DFT results

| formula | space group | case | method | result |
|---|---|---|---|---|
| VTi2O6 | C222, orthorhombic | Cr(V), on 1 of 4 sublattice sites | HSE | density of states within about 0.4 eV of the Fermi level 0.000 states/eV per atom; net spin moment of the cell 5 μB; largest spin moment on one atom 1.584 μB |
| Pd4Zr3P4 | Immm, orthorhombic | neutral Pd(Zr) (14-fold site), 33-atom simulation cell | HSE | density of states within about 0.4 eV of the Fermi level 0.282 states/eV per atom |